First-principles data

hydroxylated monoclinic HfO2(-111), with 2.3 terminal OH and 2.3 bridging OH per nm², Hf atom (in C8H19HfO3; bonded to 3 O, and to 2 O of the surface) of the adsorbed product of the step O-Hf(OtBu)3* + H2O → O-Hf(OH)(OtBu)2* + tBuOH (earlier: Hf(OtBu)4 binds at O-H and loses OtBu as tBuOH), coverage 0.76 per nm² by r2SCAN+rVV10 (remark: the product may have lower forms) -> shortest Hf–O bond length 1.94 Å, longest Hf–O bond 2.07 Å, smallest r(Hf–O) to a substrate atom 1.91 Å, maximum Hf–O bond distance to the substrate 2.14 Å, height relative to the topmost heavy atom of the surface before adsorption 0.8 Å
α-cristobalite SiO2(101) slab with single (Q3) silanols at a coverage of 4.9 nm⁻², Sb atom (in ClHOSb; bonded to O and Cl, and to O of the surface) of the adsorbed product of the step O-SbCl2* + H2O → O-SbCl(OH)* + HCl (earlier: SbCl3 binds at O-H and loses Cl as HCl), coverage = 0.61/nm2 by r2SCAN on r2SCAN+rVV10 geometries (remark: the product may have lower forms; less sure, as electrons probably drifted into a level that the hole pulls down) -> final-state partial charge on Sb from Bader analysis, including the charge of the core hole 2.23 e, adsorbate Bader electron gain in the core-hole state (overstates charge transfer) 0.24